DFT results

Compound & Symmetry & Functional & ΔE_f [eV per atom] & measured \\
\hline
TiNb₃WC₅ & #160 & DFT (PBE) & -0.47 & - \\
calcium nickel nitride (CaNiN) & #131 & r2SCAN meta-GGA & -0.76 & - \\
Al3CrO6 & R-3 & r2SCAN+U & -3.13 & - \\
AgC & #187 & r2SCAN meta-GGA & 0.92 & Ag2C2 (phase not stated): formation enthalpy 84.5 kcal/mol (298 K) \\